## amorphous In-Ga-Zn oxide (In:Ga:Zn = 2:2:1), O atom (bonded to 2 In and 1 Zn; 3.65 Å from the defect) at interstitial H (charge -1; as a hydroxyl; nearest metals Zn at 2.5 Å, In at 2.7 Å, In at 2.8 Å, Ga at 2.9 Å and Zn at 2.9 Å)
LAK on r2SCAN geometries results
remark: such values missed their lab check; a learned potential made the glass; it may ionize in a larger cell; metals trap two of the electrons, and in HSE06 such forms are almost never as stable as charge +1; includes a lasting rearrangement of the glass
nuclear quadrupole coupling constant C_Q of ¹⁷O: 4.28 MHz

## amorphous InGaZnO4 of low density (4.75 g/cm³), Zn atom (neighbours O at 1.90, 1.91, 1.92 and 2.21 Å; nearest metal Zn at 2.91 Å), defect-free, quenched sample 2
r²SCAN results
remark: not checked against measurements; a learned potential made the glass
initial-state Zn 1s core-level shift (CLS) from the mean Zn binding energy in the defect-free film: -0.20 eV